{"compound": "Si2GeSn", "space_group": "P3m1", "system": "(11-20) surface, 4.1 Å film, hydrogen-capped", "method": "DFT (r2SCAN)", "calculated lowest direct bandgap [eV]": 3.273}